Relaxed structures from a DFT study of gaseous MoF5(hmds); name: (bis(trimethylsilyl)amido)pentafluoromolybdenum

They can include metastable forms and fragments. An ion may have rearranged or come apart. Learned potentials proposed many of the starting structures.

The neutral form of MoF5(hmds) (6 C, 5 F, 18 H, 1 Mo, 1 N and 2 Si atoms, singlet), relaxed in ωB97X-D3(BJ):
33
pbc="F F F"
Mo -0.731 -2.192 0.889
F -1.282 -3.872 1.525
F -2.464 -1.932 0.305
F -0.338 -3.086 -0.677
F 0.959 -2.567 1.537
F -1.197 -1.55 2.554
C 1.105 0.133 2.925
Si 1.049 0.465 1.097
C 0.609 2.276 0.958
C 2.68 0.032 0.313
N -0.192 -0.542 0.226
Si -0.857 0.126 -1.331
C 0.517 0.943 -2.299
C -2.224 1.285 -0.832
C -1.525 -1.182 -2.472
H 0.153 0.375 3.417
H 1.877 0.81 3.33
H 1.383 -0.896 3.185
H -0.314 2.483 1.521
H 0.497 2.677 -0.056
H 1.422 2.835 1.451
H 2.74 0.312 -0.747
H 3.488 0.552 0.852
H 2.858 -1.051 0.4
H 1.061 1.749 -1.795
H 1.242 0.183 -2.63
H 0.056 1.366 -3.208
H -2.726 1.662 -1.738
H -1.876 2.148 -0.249
H -2.971 0.738 -0.236
H -1.897 -0.641 -3.36
H -2.357 -1.76 -2.052
H -0.745 -1.879 -2.805

The cation of MoF5(hmds) (6 C, 5 F, 18 H, 1 Mo, 1 N and 2 Si atoms, charge +1, doublet), relaxed in ωB97X-D3(BJ):
33
pbc="F F F"
Mo -2.241 1.367 -0.376
F -3.771 2.283 -0.639
F -1.182 2.742 -0.876
F -2.204 0.772 -2.085
F -3.096 -0.13 0.165
F -2.12 1.877 1.357
C 0.398 0.051 2.617
Si 0.843 0.939 1.041
C 2.511 0.538 0.33
C 0.777 2.779 1.247
N -0.485 0.296 -0.08
Si -0.21 -1.325 -0.934
C 0.684 -2.49 0.202
C -1.794 -2.157 -1.414
C 0.747 -0.748 -2.425
H 0.496 -1.039 2.553
H -0.617 0.305 2.954
H 1.104 0.415 3.384
H 2.707 1.164 -0.554
H 2.706 -0.509 0.076
H 3.244 0.836 1.099
H 0.986 3.314 0.31
H -0.146 3.171 1.692
H 1.601 3.015 1.944
H 0.013 -2.823 1.009
H 0.918 -3.381 -0.406
H 1.622 -2.135 0.642
H -2.429 -1.598 -2.112
H -2.391 -2.458 -0.541
H -1.483 -3.085 -1.927
H 1.727 -0.319 -2.182
H 0.173 -0.026 -3.022
H 0.91 -1.642 -3.051

The anion of MoF5(hmds) (6 C, 5 F, 18 H, 1 Mo, 1 N and 2 Si atoms, charge -1, doublet), relaxed in ωB97X-D3(BJ):
33
pbc="F F F"
Mo -2.014 1.596 -0.499
F -3.507 2.761 -0.845
F -3.254 0.2 -0.341
F -2.229 1.901 1.365
F -0.905 3.093 -0.689
F -1.81 1.315 -2.365
C 2.431 0.239 0.769
Si 0.646 0.688 1.202
C 0.777 2.492 1.686
C 0.115 -0.271 2.727
N -0.455 0.368 -0.123
Si -0.166 -1.063 -1.089
C -1.672 -1.721 -1.988
C 1.145 -0.714 -2.389
C 0.367 -2.533 -0.026
H 2.795 0.906 -0.03
H 2.599 -0.798 0.45
H 3.053 0.424 1.662
H -0.182 2.898 2.033
H 1.119 3.106 0.84
H 1.517 2.574 2.502
H -0.913 0.029 2.984
H 0.127 -1.359 2.568
H 0.771 -0.038 3.584
H -2.078 -0.992 -2.702
H -1.371 -2.631 -2.537
H -2.472 -1.985 -1.282
H 2.116 -0.439 -1.953
H 0.798 0.126 -3.013
H 1.293 -1.592 -3.04
H -0.463 -2.818 0.641
H 1.26 -2.375 0.592
H 0.564 -3.388 -0.695

The neutral form of MoF4(hmds) (6 C, 4 F, 18 H, 1 Mo, 1 N and 2 Si atoms, doublet), relaxed in ωB97X-D3(BJ):
32
pbc="F F F"
Mo -0.041 -0.83 2.358
F 0.698 0.771 3.046
F 1.556 -1.63 2.774
F -0.795 -2.494 1.866
F -1.64 -0.454 3.169
C -1.459 2.241 1.602
Si -0.357 1.519 0.284
C -1.372 1.61 -1.286
C 1.248 2.449 0.159
N -0.009 -0.214 0.609
Si 0.365 -1.367 -0.718
C 1.427 -0.468 -1.97
C -1.228 -1.997 -1.442
C 1.435 -2.766 -0.11
H -0.958 2.373 2.569
H -1.783 3.232 1.242
H -2.363 1.634 1.754
H -1.577 2.675 -1.489
H -2.344 1.114 -1.134
H -0.905 1.186 -2.183
H 1.05 3.523 0.01
H 1.817 2.333 1.094
H 1.872 2.099 -0.676
H 1.651 -1.175 -2.786
H 0.981 0.427 -2.421
H 2.387 -0.183 -1.512
H -1.016 -2.747 -2.221
H -1.829 -1.195 -1.895
H -1.825 -2.481 -0.654
H 2.334 -2.396 0.405
H 0.912 -3.463 0.556
H 1.769 -3.324 -1.001

The cation of MoF4(hmds) (6 C, 4 F, 18 H, 1 Mo, 1 N and 2 Si atoms, charge +1, singlet), relaxed in ωB97X-D3(BJ):
32
pbc="F F F"
Mo -0.027 -0.791 2.271
F 0.725 0.617 3.163
F 1.524 -1.674 2.602
F -0.784 -2.445 2.089
F -1.585 -0.292 3.056
C -1.49 2.266 1.614
Si -0.45 1.609 0.237
C -1.448 1.578 -1.319
C 1.218 2.397 0.159
N -0.011 -0.22 0.627
Si 0.454 -1.411 -0.806
C 1.506 -0.428 -1.966
C -1.203 -1.954 -1.411
C 1.451 -2.803 -0.113
H -0.976 2.342 2.581
H -1.751 3.292 1.301
H -2.433 1.718 1.745
H -1.681 2.632 -1.548
H -2.409 1.064 -1.161
H -0.952 1.155 -2.2
H 1.072 3.486 0.062
H 1.778 2.224 1.091
H 1.825 2.062 -0.691
H 1.76 -1.11 -2.795
H 1.036 0.459 -2.406
H 2.454 -0.137 -1.488
H -1.045 -2.746 -2.162
H -1.785 -1.153 -1.884
H -1.795 -2.393 -0.593
H 2.39 -2.474 0.354
H 0.907 -3.456 0.581
H 1.723 -3.415 -0.992

The anion of MoF4(hmds) (6 C, 4 F, 18 H, 1 Mo, 1 N and 2 Si atoms, charge -1, triplet), relaxed in ωB97X-D3(BJ):
32
pbc="F F F"
Mo -1.558 1.77 0.85
F -3.054 0.463 1.011
F -0.138 3.162 0.736
F -1.57 2.081 2.712
F -2.608 2.668 -0.437
C 1.39 -0.508 -2.061
Si 0.875 0.92 -0.93
C 0.211 2.218 -2.105
C 2.419 1.525 -0.061
N -0.349 0.396 0.191
Si -0.614 -1.217 0.788
C -1.098 -1.199 2.597
C 0.997 -2.21 0.748
C -1.869 -2.155 -0.237
H 2.122 -1.184 -1.596
H 0.523 -1.106 -2.386
H 1.857 -0.08 -2.964
H 0.982 2.455 -2.858
H -0.679 1.839 -2.633
H -0.069 3.138 -1.576
H 2.158 2.385 0.573
H 2.847 0.732 0.575
H 3.189 1.833 -0.789
H -1.167 -2.238 2.965
H -0.334 -0.674 3.193
H -2.062 -0.699 2.754
H 1.222 -2.626 -0.244
H 0.896 -3.056 1.449
H 1.859 -1.607 1.076
H -2.006 -3.181 0.146
H -2.831 -1.624 -0.197
H -1.543 -2.222 -1.288
